Calculated properties

Within LC-ωPBE-D3(BJ)/SMD//B3LYP-D4, Si–O bond cleavage in SiF3-OSi(OH)3 (a cluster model of SiO2) by HF in aqueous solution (extra explicit waters: 4, etchant: 1 M, mechanism: associative) (remark: this method missed its lab check) is found to have a ΔG(isolated reactants → Si–O cleavage TS4) at 25 °C of 15.4 kJ/mol and a ΔG of the product complex vs. separated reactants (25 °C) of 3.7 kJ/mol. water attack on cluster-modeled SiCN (Si(NH2)3-N(CH3)SiH3) with Si-N bond rupture in aqueous solution (+3 explicit H2O, pure H2O, associative) was studied in LC-ωPBE-D3(BJ)/SMD//B3LYP-D4 (remark: this method missed its lab check; in ωB97M-V/SMD it lies below a neighboring minimum, so is no barrier from that side), where its Gibbs free energy of the fourth transition state (H transfer) relative to the separated reactants at 25 °C equals 19.8 kJ/mol. Within PBE0-D3(BJ)/SMD//B3LYP-D4, HF/H3PO4-induced Si–N scission in Si(CH3)(NH2)2-NHSiH3 (a cluster mimicking SiCN) in aqueous medium (associative route in 1 M pre-associated etchant with 3 extra explicit solvent waters) (remark: this method missed its lab check) is found to have a ΔG(isolated reactants → Si–N cleavage TS4) at 25 °C of -59.9 kJ/mol and a ΔG of the product complex vs. separated reactants (25 °C) of -115.6 kJ/mol. the aqueous cleavage of the Si-O bond of Si(OH)F2-OSi(OH)3 (a cluster model of SiO2) by two HF (3 further explicit waters, etchant at 1 mol/L, its parts already together, associative path) was studied in PBE0-D3(BJ)/SMD//B3LYP-D4 (remark: this method missed its lab check; in ωB97M-V/SMD it lies below a neighboring minimum, so is no barrier from that side), where its Gibbs free energy of the fourth transition state (H transfer) relative to the separated reactants at 25 °C equals 3.4 kJ/mol. Ge-N cleavage by F⁻(aq) in GeF3-NH2 (oxidized Ge nitride surface, cluster model) (extra explicit waters: 3, etchant: 1 M, mechanism: associative) was studied in PBE0-D3(BJ)/SMD//B3LYP-D4 (remark: this method missed its lab check), where its relative Gibbs energy of TS4 (Ge-F bond forming, 25 °C, separated reactants = 0) equals -25.3 kJ/mol, its ΔG of adduct intermediate IM4 with respect to the separate reactants at 25 °C equals -94.9 kJ/mol, its relative free energy ΔG of the Ge–N bond-breaking transition state TS5 at 25 °C (separated reactants taken as zero) equals -24.5 kJ/mol and its ΔG of the product complex vs. separated reactants (25 °C) equals -81.5 kJ/mol. the SiF3-OSi(OH)3 + H2O Si-O bond-cleavage step in water with CH3COOH help, on a cluster model of SiO2 (extra explicit waters: 3, etchant: 1 M, mechanism: associative) was studied in r2SCAN-D4/SMD//B3LYP-D4 (remark: this method missed its lab check), where its ΔG(isolated reactants → Si–O cleavage TS4) at 25 °C equals 29.0 kJ/mol and its ΔG of the product complex vs. separated reactants (25 °C) equals 16.2 kJ/mol. Within r2SCAN-D4/SMD//B3LYP-D4, the aqueous cleavage of the Si-N bond of Si(NHSiH3)2(NH2)-NHSiH3 (a cluster model of silicon nitride) by water (helped by NH3) (3 further explicit waters, etchant at 1 mol/L, associative path) (remark: this method missed its lab check; in ωB97M-V/SMD it lies below a neighboring minimum, so is no barrier from that side) is found to have a Gibbs free energy of the fourth transition state (H transfer) relative to the separated reactants at 25 °C of 43.1 kJ/mol. Si–O bond cleavage in water of the SiON model cluster Si(NH2)2(OH)–OSiH3 by HF with added HCl (associative route in 1 M pre-associated etchant with 3 extra explicit solvent waters) was studied in ωB97M-V/C-PCM//B3LYP-D4 (remark: this method missed its lab check), where its relative Gibbs energy of TS4 (Si-O bond forming, 25 °C, separated reactants = 0) equals -92.0 kJ/mol, its ΔG of adduct intermediate IM4 with respect to the separate reactants at 25 °C equals -112.2 kJ/mol, its Gibbs free energy of the fifth intermediate (adduct) relative to the separated reactants at 25 °C equals -95.1 kJ/mol, its Gibbs free energy change ΔG from the free reactants to the 6th intermediate (adduct) at 25 °C equals -85.7 kJ/mol, its Gibbs energy of the seventh transition state relative to the separated reactants, Si-O breaks, 25 °C equals -80.6 kJ/mol and its ΔG of the product complex vs. separated reactants (25 °C) equals -110.7 kJ/mol. H3O⁺-promoted acid hydrolysis of the Si–O bond of the SiF3–OB(OH)2 cluster in water (model of borosilicate glass) (extra explicit waters: 3, etchant: 1 M, mechanism: associative) was studied in r2SCAN-D4/SMD//B3LYP-D4 (remark: this method missed its lab check; probably too high, as the hydronium must stay beside the bond), where its ΔG(isolated reactants → Si–O cleavage TS4) at 25 °C equals 54.5 kJ/mol. Within r2SCAN-D4/SMD//B3LYP-D4, aqueous hydrolysis of the silicon–nitrogen bond by H2O in silicon nitride modeled as the SiF3-NHSiF3 cluster (+3 explicit H2O, pure H2O, associative) (remark: this method missed its lab check) is found to have a ΔG(isolated reactants → Si–N cleavage TS4) at 25 °C of -8.6 kJ/mol and a ΔG of the product complex vs. separated reactants (25 °C) of -35.9 kJ/mol. the aqueous cleavage of the Si-O bond of Si(OH)F2-OSiH3 (a cluster model of SiO2) by water (4 further explicit waters, in pure water, associative path) was studied in PBE0-D3(BJ)/SMD//B3LYP-D4 (remark: this method missed its lab check; in ωB97M-V/SMD it lies below a neighboring minimum, so is no barrier from that side), where its ΔG(isolated reactants → Si–O cleavage TS4) at 25 °C equals 42.7 kJ/mol.